First-principles data

With LAK with a full core hole on r2SCAN geometries, we obtain for an O atom (of a hydroxyl; neighbours Ga at 1.89 Å (which has 4 O), Zn at 2.00 Å (4 O), In at 2.48 Å (6 O); H at 1.017 Å; 1.02 Å from the defect) at interstitial H (charge +1; as a hydroxyl; nearest metals Zn at 2.4 Å, In at 2.6 Å, Ga at 2.6 Å, In at 2.8 Å and In at 2.9 Å) in InGaZnO4 (amorphous, quench rate = 270 K/ps) (remark: such values missed their lab check; a learned potential made the glass) an O K-edge XAS onset shift vs. the same atom in the defect-free structure of 1.72 eV and a ΔE_centroid (O K-edge XAS, relative to the same atom without the defect) of 1.57 eV.